Calculated properties

According to r2SCAN + harmonic transition-state theory, a regular Hf-O bond near the interface of monoclinic HfO2(001) on amorphous SiO2 (0.3 Å into the monoclinic HfO2 from interface 1, total charge 0, reaction: Hf-O + H2 → Hf-H + H-O) (remark: one path at one site in one model; only H's modes are counted; no tunnelling; not checked against measurements) has a k_H/k_D for the forward reaction at 125 °C of 1.4, a k_H/k_D for the forward reaction at 400 °C of 1.7, a hydrogen/deuterium rate ratio of the back reaction at 125 °C of 3.6 and a hydrogen/deuterium rate ratio of the back reaction at 400 °C of 2.3.
According to r2SCAN ΔSCF on HSE06 geometries, an O atom (bonded to 3 Ga at 1.78 to 1.94 Å; 2.9 Å from the defect's centre; 1.3 Å into the β-Ga2O3 from the interface) at an O vacancy with added F (charge +1; 1.1 Å into the β-Ga2O3 from the interface) in a stack of amorphous Al2O3 on β-Ga2O3(-201) (remark: atoms' shifts narrowly missed their lab check; one small model of the interface; the glass has partly ordered) has a ΔE_B(O 1s) relative to the same atom in the defect-free system of 0.57 eV.
According to r2SCAN, a Ta interstitial in Al7GaN8 (Cm) (ordered phase of the alloy) (remark: the spin is unsure; a lower state may be missing) has a number of unpaired electrons in the +5 charge state of 0.0, a number of unpaired electrons in the +3 charge state of 2, a number of unpaired electrons in the +1 charge state of 2, a number of unpaired electrons in the 0 charge state of 1, a number of unpaired electrons in the -1 charge state of 0.0 and a local magnetic moment on the Ta atom in charge state +3, within its PAW sphere of 1.12 μB.
At the a mean-field microkinetic model on RPBE//rev-vdW-DF2 (worse than guessing on published processes) level, thermal ALD of Rh on Rh(211) from alternating pulses of (η5-C5H5)Rh(CO)2 and HCOOH (doses: 10 Pa for 2 s then 100 Pa for 10 s, with 5 s purges) (remark: this model missed its lab check; every site acts as a step edge in the model; the precursor already loosens a ligand as it lands; the model has no sink for the precursor's carbon, so any that stays limits growth; no growth of Rh, with solid C favoured; that may be false, as this functional puts deposition too far uphill) shows a net Rh GPC at 100 °C of 0.00 atoms/nm², a net Rh GPC at 200 °C of 0.00 atoms/nm², a net Rh GPC at 300 °C of 0.00 atoms/nm² and a net Rh GPC at 400 °C of 0.022 atoms/nm².
At the HSE06 on r2SCAN geometries level, a Zn atom (bonded to 4 O at 1.88 to 2.16 Å) in a-InGaZnO4 model prepared by cooling at 270 K/ps (undefected host, quenched structure no. 6) (remark: such values missed their lab check; a learned potential made the glass) shows an electric quadrupole interaction constant C_Q(⁶⁷Zn) of 36.3 MHz.
At the rev-vdW-DF2 level, the H-transfer step from adsorbed CH3CHC(O)CHCCHCHCH to the Ru(0001) surface, CH3CHC(O)CHCCHCHCH* → CH3CHC(O)CHCCHCHC* + H* shows a carbon-hydrogen distance in the activated complex (bond being broken) of 1.59 Å, an abs(ν_imag) at the TS, rigid slab of 811 cm^-1, a q_Bader(ads) at the TS of -1.39 e and a ZPVE correction to the forward barrier height of -0.11 eV.
At the transition-state theory on r2SCAN+rVV10 level, the reaction O-H* + Hf(OtBu)4 → O-Hf(OtBu)3* + tBuOH (Hf(OtBu)4 = tetrakis(tert-butoxo)hafnium) at a full inhibitor layer of bis(dimethylamino)dimethylsilane (bound by SiMe2(NMe2)2 + H* → SiC4H12N* + C2H7N; 1.7 per nm²) on amorphous HfO2 with 6.7×10¹⁴ OH/cm² (1.19 nm² supercell, gas pressure 10 Pa) (remark: not checked against measurements; a higher saddle may lie on the way; a surface atom is drawn up, over an unknown barrier; an unconfirmed saddle; one patch of a glass that a learned potential made; with estimated vibrations) shows a log10(k_rev/s⁻¹) at 250 °C of 12.0 and a decadic logarithm of the reaction probability per incident molecule at 250 °C of -14.8.
At the ωB97M-V/SMD//B3LYP-D4 level, the breaking of the Nb-O bond in a cluster model of Nb2O5, NbO(OH)2-ONbO(OH)2, by aqueous H2O2 along a pathway that preserves the latter's O-O bond (3 extra explicit H2O, [etchant] = 1 M, incoming ligand coordinates to the metal first) (remark: this method missed its lab check; in ωB97M-V/SMD it lies below a neighboring minimum, so is no barrier from that side; includes the metal's uptake of water; the metal may hold too few waters; forms with a further bridge, which can be much lower, were left out) shows a free energy of the Nb–O bond-forming transition state TS1 relative to the isolated reactants at 25 °C of -5.2 kJ mol⁻¹ and a Gibbs free energy change from the separate reactants to transition state 3 (forming the Nb–O bond and transferring H) at 25 °C of -21.2 kJ mol⁻¹.
According to r2SCAN, an O atom (bonded to 1 In, 1 Ga and 2 Zn; 2.45 Å from the defect) at an O vacancy holding one H (charge -1; as H on metal; the missing O was bonded to 3 Ga and 1 Zn; nearest metals Ga at 2.0 Å, Ga at 2.2 Å, Ga at 2.4 Å, Zn at 2.4 Å and Ga at 3.0 Å) in a-In–Ga–Zn–O with cation ratio In:Ga:Zn = 1:3:2 (remark: not checked against measurements; a learned potential made the glass; it may ionize in a larger cell; metals trap two of the electrons, and in HSE06 such forms are almost never as stable as charge +1; includes a lasting rearrangement of the glass; without the cell's charged background, about 0.2 eV higher per unit of positive charge; with the core hole its sign may differ) has an initial-state O 1s core-level shift (CLS) from the mean O binding energy in the defect-free film of -0.37 eV and an initial-state ΔBE(O 1s) vs. the same atom without the defect of -0.34 eV.
At the DD-r2SCAN level, a F-on-O substitution in α-quartz O2Si (P3_221) (net magnetization 1 μB (q = 0), 0 μB (q = -1), metastable geometry for q = -1) (remark: one charge is never the lowest (negative U); such values missed their lab check) shows a relaxation energy in charge state 0, from the equilibrium geometry of charge state -1 of 1.66 eV, a Huang–Rhys factor in charge state 0, starting from the geometry of charge state -1 of 39, an effective phonon energy at charge 0, 0/-1 configuration coordinate of 37 meV, a relaxation energy in charge state -1, from the equilibrium geometry of charge state 0 of 1.71 eV, a Huang–Rhys factor in charge state -1, starting from the geometry of charge state 0 of 37 and an effective phonon energy at charge -1, 0/-1 configuration coordinate of 41 meV.
At the RPBE//rev-vdW-DF2 level, SiBr3CH3_ads on molybdenum (110) (remark: the same calculation in rev-vdW-DF2 missed its lab check) shows an adsorbate binding energy (negative = attractive) of 0.31 eV and a ΔE_form (ref. CH4(g), SiH4(g), HBr(g), H2(g)) of -1.55 eV.
According to PBEsol, wurtzite Al0.75Sc0.25N with Y on 16.7% of the cation sites ((0001) film at 0% biaxial strain, one quasi-random Al28Sc12Y8N48 cell, uniform polarization reversal through the layered hexagonal structure) (remark: the same calculation in r2SCAN+rVV10 missed its lab check; real films switch at far lower fields) has an intrinsic E_c from the steepest slope of the path (forward) of 18.7 MV/cm and an intrinsic switching field from the maximum slope of the energy path, backward of 19.3 MV/cm.
At the HSE06 level, Cl_i in a-In-Ga-Zn-O (In:Ga:Zn = 1:2:1) (site with chloride when q = -1, Cl–Zn and Cl–Ga bond lengths 2.41 and 2.43 Å respectively, n-type limit with E_F at the CBM, vs. 1/2 Cl2) (remark: a learned potential made the glass; not checked against measurements; one site in one model; includes a lasting rearrangement of the glass) shows an E_form, charge state -1 of -0.62 eV.
At the r2SCAN-D4//ωB97X-D3(BJ) level, gaseous SiMeI2 (name: diiodo(methyl)silicon) (remark: not checked against measurements) shows an ionisation energy (vertical) of 7.84 eV, an ionization energy (adiabatic) of 7.04 eV, a vertical first electron affinity of 1.49 eV, an adiabatic electron affinity of 2.39 eV and a vertical detachment energy of the anion of 2.94 eV.
At the HSE06 on r2SCAN geometries level, a Ga atom (bonded to 4 O; 3.33 Å from the defect) (the higher in coupling of 2 such) at an O vacancy (charge +2; the missing O was bonded to 3 Ga; nearest metals Ga at 2.0 Å, Ga at 2.1 Å, Ga at 2.5 Å, In at 3.0 Å and Ga at 3.3 Å) in amorphous In-Ga oxide (In:Ga = 1:5) (remark: such values missed their lab check; a learned potential made the glass) shows a ⁷¹Ga QCC (C_Q) of 17.4 MHz.
According to r2SCAN, solute Zn atoms in Al3Ti (I4/mmm) (element-rich limits at μ_i = μ_i(pure element) or where a vacancy formation energy reaches zero, other compounds neglected) (remark: this method missed its lab check; this route is in doubt) has an equilibrium activation energy for diffusion by the Al vacancy mechanism, relative to its most stable site (Ti-rich limit) of 2.94 eV and an equilibrium activation energy for diffusion by the Al vacancy mechanism, relative to its most stable site (Al-rich limit) of 3.51 eV.
According to r2SCAN-D4//ωB97X-D3(BJ), the gas-phase dissociative electron attachment e⁻ + TaMeCl2 → TaMeCl + Cl⁻ (remark: not checked against measurements; a ground state's spin is unsure) has a thermodynamic threshold energy at 0 K of 1.61 eV.
According to DD-r2SCAN, B on Si's site next to B on Si's site in 4H-SiC (P63mc) (in its lowest form at each charge) (remark: not checked against measurements) has a lowest eigenvalue of the elastic dipole tensor in charge state -1, with the Fermi level at the VBM (positive for lattice expansion) of -18.6 eV, an intermediate principal value of the elastic dipole tensor (positive = expansive) for charge state -1, Fermi level at the VBM of -15.7 eV and a largest eigenvalue of the defect force-dipole tensor at charge -1, with the Fermi level at the valence band edge (positive when the defect expands the lattice) of -9.2 eV.
According to r2SCAN-D4//ωB97X-D3(BJ), the dissociative attachment of a free electron to WCl4(NH2) (gas phase, products WCl3(NH2)⁻ and Cl) (remark: not checked against measurements) has a thermodynamic threshold energy at 0 K of 1.77 eV.
At the r2SCAN level, V_O–H complex near the a-HfO2/a-InGaZnO4 interface (a-HfO2 side of interface 1, d = 1.1 Å) (remark: one site in one model; a nearby site is lower; a lower state of another sort isn't counted; a lower structure may be missing; the passivant doesn't stay bonded at the defect; includes a wider rearrangement of the stack; not checked against measurements) shows a binding energy of H relative to interstitial H at 5.6 Å into the amorphous HfO2, positive for bound, E_F at the a-InGaZnO4 VBM of 2.04 eV and a binding energy of H relative to interstitial H at 5.6 Å into the amorphous HfO2, positive for bound, E_F at the a-InGaZnO4 CBM of 2.04 eV.
At the r2SCAN + T-matrix and Boltzmann transport level, a N-on-As substitution in cubic AsB (defect charge -1, spin moment 1 μ_B, off-site N configuration, n_def = 1×10²⁰ cm⁻³, scattering by free carriers excluded) (remark: this method missed its lab check on dopants that give free carriers; leaves out scattering by the defect's spin or reorientation) shows a phonon thermal conductivity at 300 K with the defect's mass mismatch but unchanged force constants of 231 W/m·K and a lattice thermal conductivity at 300 K with defect scattering from force-constant changes only of 140 W/m·K.
At the r2SCAN+rVV10 level, an N atom (in C2H6N; bonded to 2 C, and to 2 Cu of the surface) of the adsorbed product of the step SiMe3(NMe2) → SiMe3* + NMe2* on bare Cu(100) surface (coverage 0.99 × 10¹⁴ cm⁻²) (remark: the product may have lower forms) shows a bonded N–C distance of 1.46 Å, a d_min(N_ads–Cu_surf) of 1.99 Å, a d_max(N–Cu) to the surface of 2.00 Å and a z − z(top heavy atom of the adsorbate-free surface) of 1.7 Å.
According to HSE06, V_O–N complex near the a-SiO2/a-InGaZnO4 interface (a-SiO2 side of interface 1, d = 0.3 Å) (remark: one site in one model) has a net spin polarization N↑ − N↓ in charge state +1 of 0.00 μB, a shortest bond length of the N atom, to O, charge state +1 of 1.473 Å and an IAO charge of the N atom, charge state +1 of -0.75 e.
At the HSE06 level, C on O's site in a stack of monoclinic HfO2(001) between TaC(001) electrodes (1.3 Å from the electrode's outer plane at interface 1, at a site bonded to 2 Hf + 1 Ta, 7.5×10¹³ per cm²) (remark: one site in one model; the defect moves or rebonds away from this site; not checked against measurements) shows a ΔE_form (Fermi level of the electrode, bulk graphite and O2 molecule references) of 5.50 eV.